DFT results

GGA-PBEsol gives Au1 H2 Na1 O2 (Pm, no. 6) a density of 6.530 g/cm³, a mean distance to the nearest neighbour of 1.446 Å, a lattice constant a of 3.124 Å, a lattice constant b of 3.591 Å, a lattice constant c of 5.884 Å and a β of the conventional cell of 102.0 °. GGA-PBEsol gives willemite-II silicon nitride (I4̄3d, no. 220) (-1% uniaxial strain along [111]) a lowest optical phonon at the zone centre (negative if imaginary) of 271.6 cm⁻¹. Stillinger-Weber (force field) predicts that Cd5 S8 Zn3 (Cm, no. 8) has a bulk modulus of 66 GPa. r²SCAN gives Co1 Ni3 (P6₃/mmc, no. 194) a density of states within about 0.2 eV of the Fermi level of 1.266 states/eV per atom, a spin polarisation near the Fermi level of -80.03 %, a largest spin moment on one atom of 2.031 μB and an energy relative to the R-3m structure of 19.97 meV/atom. In the lab, Co1 Ni3 (Fm-3m) shows an ordered moment of 1.9 μB (for Co, neutron diffraction).